{"formula": "Ru2Al3", "sg": "I4/mmm", "case": "vacancy-mediated hafnium diffusion, at an Al lattice site with a paired Al vacancy, rich limits bounded by the pure elements or by spontaneously forming vacancies, no competing compounds included", "xc": "optB86b-vdW on r²SCAN geometries", "remark": "the same calculation in r2SCAN missed its lab check; a lower, disordered structure isn't counted; an upper bound; diffusion in real samples may be far faster", "activation energy of diffusion with equilibrium vacancies (Ru-rich) [eV]": 3.20, "activation energy of diffusion with equilibrium vacancies (Al-rich) [eV]": 4.31}
{"formula": "A-type lanthanum oxide", "case": "iridium at the lanthanum position", "xc": "r²SCAN with HSE06 band edges", "remark": "such peaks were too low in GaN", "emission peak if radiative (hole capture at charge -1) [eV]": 1.75}
{"formula": "(Zn, Hf)-codoped w-AlN with Zn on 8.33% and Hf on 8.33% of cation sites", "case": "(0001) film, 0% biaxial strain, one Al40Zn4Hf4N48 SQS", "xc": "HSE06 on r²SCAN+rVV10 geometries", "remark": "this method missed its lab check", "calculated band gap (counting any defect levels) [eV]": 3.74}
{"formula": "tantalum trialuminide", "sg": "I4/mmm", "case": "D0₂₂ structure, equibiaxial tension in (100), normal direction relaxed", "xc": "PBEsol", "mean in-plane true stress (at 0.8% biaxial strain) [GPa]": 2.19, "mean in-plane true stress (at 2% biaxial strain) [GPa]": 5.17, "mean in-plane true stress (at 4% biaxial strain) [GPa]": 9.32, "mean in-plane true stress (at 6% biaxial strain) [GPa]": 12.4, "mean in-plane true stress (at 8% biaxial strain) [GPa]": 14.5}
{"formula": "otherwise clean (10-10) surface of GaN subjected to +1.5% strain in the surface plane", "case": "reaction CH3* + H* → CH4(g) (recombinative desorption) at two bonded surface atoms (Ga-CH3 and N-H), 1.35 nm² supercell", "xc": "rev-vdW-DF2//r²SCAN+rVV10", "remark": "not checked against measurements", "reaction energy (to the separated products) [eV]": 1.47, "reaction energy (to the adsorbed products, before desorption) [eV]": 1.28, "desorption energy of the gaseous product [eV]": 0.19}
{"formula": "monoclinic gallium oxide", "case": "oxygen vacancy next to calcium at the gallium position, most stable geometry for each charge state", "xc": "r²SCAN", "remark": "not checked against measurements", "lowest principal value of the elastic dipole (positive if it expands the crystal) (charge +1, Fermi level at the valence band top) [eV]": 5.1, "middle principal value of the elastic dipole (positive if it expands the crystal) (charge +1, Fermi level at the valence band top) [eV]": 10.4, "highest principal value of the elastic dipole (positive if it expands the crystal) (charge +1, Fermi level at the valence band top) [eV]": 14.0}
{"formula": "interstitial O near the interface of Al2O3 on cation-terminated In0.5Ga0.5As(001)", "case": "0.7 Å into the In0.5Ga0.5As from interface 2, the lower cation-terminated (001) face of In0.5Ga0.5As against Al2O3, bonded to 1 Al + 1 Ga + 1 In at charge 0, bonded to 1 Al + 1 Ga at charge -2", "xc": "TASK", "remark": "one site in one model; the defect moves or rebonds away from this site; not converged with the cell's size; the same calculation in HSE06 missed its lab check", "effective correlation energy U (charge -1) [eV]": -1.20}
{"formula": "amorphous ternary oxide containing indium and zinc in a mole ratio of 2 to 1", "case": "O atom (bonded to 4 In; 3.41 Å from the defect) at an O vacancy holding two H (charge 0; as two H on metals; the missing O was bonded to 1 In and 2 Zn; nearest metals Zn at 2.0 Å, In at 2.1 Å, Zn at 2.3 Å, In at 3.4 Å and In at 3.4 Å)", "xc": "r²SCAN", "remark": "such values missed their lab check; a learned potential made the glass; the sign means little, as η is near 1", "quadrupole coupling C_Q of ¹⁷O [MHz]": -2.51, "field-gradient asymmetry η": 0.97}
{"formula": "(0001) surface of β-Si3N4 with OH and NH coverages of 6.0 and 6.0 nm⁻²", "case": "N atom (in C8H25N4Zr; bonded to H, 2 C and Zr) of reacted Zr(NMe2)4 (turned into C8H25N4Zr (with H from the slab, on O)), adsorption density 0.67 nm⁻²", "xc": "HSE06 ΔSCF on r²SCAN+rVV10 geometries", "remark": "not checked against measurements; the surface is metastable, as it has a lower form; other products may be lower", "core-level N 1s binding-energy shift (relative to N bonded to 2 C and Zr in gaseous Zr(NMe2)4) [eV]": 3.08}
{"formula": "amorphous ternary oxide containing gallium and zinc in a mole ratio of 1 to 5", "case": "Zn atom (neighbours O at 1.94, 1.95 and 1.98 Å; H at 1.64 Å; nearest metal Zn at 2.59 Å; 1.64 Å from the defect) at interstitial H (charge -1; as H on metal; nearest metals Zn at 1.6 Å, Zn at 1.7 Å, Zn at 2.4 Å, Zn at 2.4 Å and Zn at 3.0 Å)", "xc": "r²SCAN", "remark": "not checked against measurements; a learned potential made the glass; usually not the lowest form at this charge; without the cell's charged background, about 0.2 eV higher per unit of positive charge; with the core hole its sign may differ", "initial-state Zn 1s binding-energy shift (relative to its element's mean in the defect-free film) [eV]": 0.54, "initial-state Zn 1s binding-energy shift (relative to the same atom without the defect) [eV]": 0.47}
{"formula": "clean Ge(111)-2×2 with adatoms", "case": "reaction Si4H10(g) → Si2H5* + Si2H5* (dissociative adsorption; Si2H5 goes to the Ge rest atom and Si2H5 to the Ge adatom) at an adatom and the nearest rest atom (bare Ge and bare Ge), 1.66 nm² cell", "xc": "transition-state theory on HSE06-D3(BJ)//r²SCAN+rVV10", "remark": "r2SCAN+rVV10 missed its lab check on barriers", "log10 of the rate constant of crossing the barrier in s⁻¹ (from the adsorbed state, 300 °C)": 6.3, "log10 of the rate constant of crossing the barrier in s⁻¹ (from the adsorbed state, 400 °C)": 7.1, "log10 of the rate constant of crossing the barrier in s⁻¹ (from the adsorbed state, 500 °C)": 7.8}
{"formula": "amorphous ternary oxide containing gallium and zinc in a mole ratio of 1 to 1", "case": "Ga atom (bonded to 4 O; 3.97 Å from the defect) at an O vacancy holding one H (charge +1; as H on metal; the missing O was bonded to 2 Ga and 1 Zn; nearest metals Zn at 1.9 Å, Ga at 2.0 Å, Ga at 3.1 Å, Zn at 3.3 Å and Zn at 3.5 Å)", "xc": "HSE06 on r²SCAN geometries", "remark": "such values missed their lab check; a learned potential made the glass", "quadrupole coupling C_Q of ⁷¹Ga [MHz]": -16.7}
{"formula": "transition state in the aqueous oxidation of the Ge-H bond of Ge(SiH3)3-H (a cluster model of SiGe) by H2O2 with HF", "case": "3 further explicit waters, etchant at 1 mol/L, its parts already together, one-step oxidation; at this point: Ge-O forms, H-O forms, Ge-H breaks, O-O breaks and H transfer", "xc": "B3LYP-D4/C-PCM", "Ge-H distance (bond to the leaving group) [Å]": 1.650, "magnitude of the imaginary frequency [cm-1]": 937, "Ge-O distance (forming bond) [Å]": 2.978, "angle between the forming bond and the bond to the leaving group [degrees]": 10}
{"formula": "amorphous-phase CaMgSi2O6", "case": "reaction Ca-O + H2 → Ca-H + H-O of one molecule with one Ca-O bond, at one 2.45 Å bond picked for a low product, with the attacked Ca bonded to 5 O, and the leaving O to 1 Si, 1 Mg and 1 Ca at angles of 98° and 137° to the bond, with the molecule beside it, before it reacts", "xc": "r²SCAN+rVV10", "remark": "a learned potential made the glass; other bonds change too", "distance from the attacked Ca to the leaving O [Å]": 2.42, "distance from the attacked Ca to the molecule's attacking H [Å]": 3.54, "distance from the molecule's attacking H to the transferred H [Å]": 0.75, "distance from the leaving O to the transferred H [Å]": 5.70}
{"formula": "hcp cobalt", "case": "rhenium-vacancy complex, minimum-energy geometry along the jump path", "xc": "PBEsol", "remark": "a rival form or path lies close; the same calculation in RPBE missed its lab check", "relaxation volume [Å³]": -1.7}
{"formula": "originally bare VN(100) in which 3.0 N per nm² were replaced by 3 Cl apiece", "case": "0.67 nm² supercell", "xc": "r²SCAN+rVV10", "remark": "a rebuilt layer, which a real surface needn't reach; its electronic state is in doubt", "mean Bader charge before the modification (lifted surface V bonded to 4 Cl of the added atoms) [e]": 1.71, "mean Bader charge after the modification (lifted surface V bonded to 4 Cl of the added atoms) [e]": 1.66}
{"formula": "amorphous ternary oxide containing gallium and zinc in a mole ratio of 2 to 1", "case": "Zn atom (bonded to 4 O; 3.63 Å from the defect) at an O vacancy holding one H (charge +1; as H on metal; the missing O was bonded to 2 Ga and 1 Zn; nearest metals Ga at 1.8 Å, Zn at 2.1 Å, Ga at 2.7 Å, Ga at 3.6 Å and Ga at 3.6 Å)", "xc": "r²SCAN", "remark": "such values missed their lab check; a learned potential made the glass", "quadrupole coupling C_Q of ⁶⁷Zn [MHz]": 8.2, "field-gradient asymmetry η": 0.24}
{"formula": "extra W atom in porous organosilicate dielectric (SiCOH) with 2 CH3 : 3 Si", "case": "q = +1, cell-to-cell mean", "xc": "r²SCAN", "remark": "the glass is a bond-switching model; a saddle is unconfirmed; an electronic state is unsure", "Bader charge of W (at the transition state of migration) [e]": 1.37, "net spin moment (at the transition state of migration) [μB]": 2.3, "distance from W to its nearest atom (at the transition state of migration) [Å]": 1.81, "strain energy of the glass (at the transition state of migration) [eV]": 8.29}
{"formula": "precursor complex in the gas-phase ligand metathesis of RuF5 with Al(C2H5)3 giving Ru(C2H5)F4 and Al(C2H5)2F", "case": "quartet electronic state", "xc": "ωB97X-D3(BJ)", "entropy at 298 K and 1 bar relative to the separated reactants [J/(mol K)]": -182.5, "Ru-C distance (additional bond between the two reactants) [Å]": 2.64, "Ru-C Mayer bond order (additional bond between the two reactants)": 0.24, "Ru-H distance (additional bond between the two reactants) [Å]": 1.97, "Ru-H Mayer bond order (additional bond between the two reactants)": 0.20, "F-Al distance (additional bond between the two reactants) [Å]": 1.91}
{"formula": "monoclinic zirconia", "sg": "P21/c", "case": "oxygen vacancy next to scandium at the zirconium position, charge 0, spin 1/2, on the O site with 3 Zr at a mean 2.09 Å, about C1 symmetry, nucleus: Zr with 6 O at 2.04 to 2.26 Å, 3.45 Å from the atom with the most spin", "xc": "PBEsol on HSE06 geometries", "remark": "hardly checked against measurements for such a metal; much of the isotropic part may be the PAW potential's error; the isotropic part is numerically unsure by about 3 MHz; the orbital term is left out, and may be large; the isotropic part lacks core polarization", "isotropic ⁹¹Zr hyperfine coupling a [MHz]": -42.6}
{"formula": "amorphous SiO2 sandwiched between Mo(110) electrodes with 1.8 additional O atoms/nm²", "case": "O atom (bonded to 2 Si at 1.62 Å and 1 La at 2.91 Å; bonded to the added La; 3.8 Å into the amorphous SiO2 from the electrode's outer plane) at La on Mo's site (1.6 Å into the amorphous SiO2 from the electrode's outer plane) in a stack", "xc": "r²SCAN ΔSCF", "remark": "atoms' shifts narrowly missed their lab check; one small model of the interface; the stack has a lower, rebuilt form; includes a wider rearrangement of the stack; atoms move off their sites", "core-level O 1s binding-energy shift (relative to the same atom without the defect) [eV]": 0.66}
{"formula": "amorphous Ru80P20 with one Ru atom replaced by Au", "case": "site average", "xc": "r²SCAN", "remark": "a learned potential made the glass", "Bader charge of Au [e]": -0.41, "Bader volume of Au [Å³]": 16.8, "magnetic moment of Au [μB]": 0, "distance from Au to its nearest atom [Å]": 2.49}
{"formula": "a-In–Ga–Zn–O with cation ratio In:Ga:Zn = 1:4:1", "case": "Ga atom (bonded to 4 O; 3.11 Å from the defect) at interstitial H (charge +1; as a hydroxyl; nearest metals Ga at 2.3 Å, Zn at 2.4 Å, Zn at 2.4 Å, Ga at 2.7 Å and Ga at 3.0 Å)", "xc": "r²SCAN", "remark": "not checked against measurements; a learned potential made the glass; without the cell's charged background, about 0.2 eV higher per unit of positive charge; with the core hole its sign may differ", "initial-state Ga 1s binding-energy shift (relative to its element's mean in the defect-free film) [eV]": 0.24, "initial-state Ga 1s binding-energy shift (relative to the same atom without the defect) [eV]": 0.00}
{"formula": "amorphous ternary oxide containing indium and gallium in a mole ratio of 1 to 2", "case": "H atom (neighbours Ga at 1.72 Å (which has 4 O), In at 1.93 Å (5 O); nearest O at 2.49 and 2.56 Å) at interstitial H (charge -1; as H on metal; nearest metals Ga at 1.7 Å, In at 1.9 Å, Ga at 3.0 Å, Ga at 3.3 Å and In at 3.3 Å)", "xc": "LAK on r²SCAN geometries", "remark": "such values missed their lab check, which had only other elements; a learned potential made the glass; usually not the lowest form at this charge", "quadrupole coupling C_Q of ²H [MHz]": 0.065, "field-gradient asymmetry η": 0.22}
{"formula": "a-In–Ga–Zn–O with cation ratio In:Ga:Zn = 1:1:4", "case": "In atom (bonded to 5 O at 2.09 to 2.21 Å), non-defective cell, melt-quench realization 5", "xc": "r²SCAN with semicore states", "remark": "such values missed their lab check, which had only other elements; a learned potential made the glass", "quadrupole coupling C_Q of ¹¹⁵In [MHz]": 278}
{"formula": "single Re atom on S-deficient freestanding monolayer 1T-HfS2, one S atom removed from the top surface", "case": "adsorption geometry, approach from the underside", "xc": "r²SCAN+rVV10", "remark": "this method missed its lab check", "height above the sheet's mid-plane [Å]": -1.68}
{"formula": "amorphous ternary oxide containing gallium and zinc in a mole ratio of 5 to 1", "case": "Zn atom (bonded to 4 O at 1.93 to 2.09 Å), non-defective cell, melt-quench realization 7", "xc": "r²SCAN with semicore states", "remark": "such values missed their lab check; a learned potential made the glass", "quadrupole coupling C_Q of ⁶⁷Zn [MHz]": 23.8}
{"formula": "adsorbate-free monoclinic HfO2(-111)", "case": "reaction Hf(NEtMe)4 → Hf(NEtMe)3* + NEtMe* (dissociative adsorption), 1.31 nm² supercell", "xc": "RPBE//r²SCAN+rVV10", "remark": "r2SCAN+rVV10 missed its lab check on barriers; a higher saddle may lie on the way; a lower path may exist; crowded by its periodic images; the saddle covers only a later part of the step; the saddle covers only part of the step", "reverse barrier [eV]": 0.35}
{"formula": "amorphous ternary oxide containing indium and zinc in a mole ratio of 1 to 2", "case": "O atom (bonded to 1 In and 3 Zn; 3.27 Å from the defect) at an O vacancy (charge +2; the missing O was bonded to 2 In and 2 Zn; nearest metals In at 2.4 Å, Zn at 2.5 Å, Zn at 2.7 Å, In at 2.8 Å and Zn at 2.9 Å)", "xc": "r²SCAN", "remark": "not checked against measurements; a learned potential made the glass; includes a lasting rearrangement of the glass; without the cell's charged background, about 0.2 eV higher per unit of positive charge; with the core hole its sign may differ", "initial-state O 1s binding-energy shift (relative to its element's mean in the defect-free film) [eV]": -0.01, "initial-state O 1s binding-energy shift (relative to the same atom without the defect) [eV]": -0.33}
{"formula": "hydroxylated anatase TiO2(001), with 4.7 terminal OH per nm²", "case": "surface O atom (bonded to O and 3 Ti; 2.0 Å below the adsorbate-free surface's top heavy atom) beside reacted XeF2 (split into Xe (with no bond to the surface) and 2 × F (on Ti)), coverage 0.78 per nm²", "xc": "PBEsol ΔSCF on r²SCAN+rVV10 geometries", "remark": "its lab check passed, but had no case like this; the real surface's full reconstruction is left out; other products may be lower", "core-level O 1s binding energy (from the vacuum level of the adsorbate-free surface, calibrated to one measured line) [eV]": 538.21, "core-level O 1s binding-energy shift (relative to the substrate's own line) [eV]": 2.52}
{"formula": "bixbyite yttrium oxide", "case": "yttrium vacancy next to nitrogen at the oxygen position, charge 0, spin 1, on the Y site with 6 O at a mean 2.28 Å, about C1 symmetry, nucleus: Y with 6 O at 2.18 to 2.63 Å, 3.42 Å from the atom with the most spin, mean of 2 alike", "xc": "HSE06", "remark": "the isotropic part lacks core polarization", "isotropic ⁸⁹Y hyperfine coupling a [MHz]": -3.25, "axial ⁸⁹Y hyperfine coupling b (A∥ = a + 2b) [MHz]": -0.53}
{"formula": "the reaction Ru(chd)(CO)3* → Ru(chd)(CO)2* + CO* on Al-terminated RuAl(100) precovered with 14.9 Al per nm²", "case": "1.61 nm² cell, chd: 1,3-cyclohexadiene", "xc": "harmonic transition-state theory on r²SCAN+rVV10//rev-vdW-DF2", "remark": "the same calculation in rev-vdW-DF2 missed its lab check on clean surfaces' barriers; the surface itself rearranges; the saddle has no imaginary mode on a rigid slab; the layer is metastable; may be too fast, as any rise to the separated fragments isn't counted", "log10 of the forward rate constant in s⁻¹ (200 °C)": 13.0, "log10 of the forward rate constant in s⁻¹ (300 °C)": 13.1, "log10 of the forward rate constant in s⁻¹ (400 °C)": 13.1}